Calculated properties

crystal & space group & system & functional & valence band maximum below the vacuum level [eV] & measured \\
\hline
Zn3MgSe4(102) slab & I-42m, tetragonal & Zn3MgSe4-terminated, with Zn3MgSe4 beneath, from the bulk band edges & r2SCAN meta-GGA & 6.1 & - \\
BaO(0001) slab & P6_3/mmc, hexagonal & BaO-terminated, with BaO beneath, from the bulk band edges & HSE06 hybrid DFT & 3.6 & BaO (Fm-3m): ionisation energy = 5 eV (photoemission threshold) \\
Ba2InIrO6 & C2/m & (20-1) surface, ending in In over Ba, from the bulk band edges & HSE06 hybrid DFT & 4.6 & - \\
VSe & P63/mmc & (10-10) surface, ending in Se over 2 V, from the bulk band edges & HSE06 hybrid DFT & 6.0 & - \\
IrCoCa2O6(010) slab & P2_1/c, monoclinic & O-terminated, with O, pattern: 2 of 2 that end so beneath, from the bulk band edges & r2SCAN+U & 6.2 & - \\
ZrHfO4(10-1) slab & P2_1, monoclinic & terminated by 2 O, with O beneath, from the bulk band edges & r2SCAN meta-GGA & 6.2 & - \\
In2GeSe(101) slab & I-42d, tetragonal & terminated by a half-occupied layer of In, with Se beneath, from the bulk band edges & r2SCAN+rVV10 & 5.0 & - \\
CdHgTe2(10-10) slab & P3m1, trigonal & HgTe-terminated, with CdTe beneath, from the bulk band edges & r2SCAN+rVV10 & 5.3 & - \\